First-principles data

Compound	System	Theory	Remark	E_TS − E(gas-phase reactant) [eV]
reaction Mo(PhMe)2* → Mo(PhMe)* + PhMe* on Mo(110) precovered with 9.1 O per nm²	slab cell with a surface area of 1.75 nm²	optB88-vdW//rev-vdW-DF2	the same calculation in rev-vdW-DF2 missed its lab check on clean surfaces' barriers; the barrier may be too high, as the path starts above the reactants' lowest state; the path may rise further; any barrier to entering the layer is left out; only an estimate, as no saddle converged	-0.01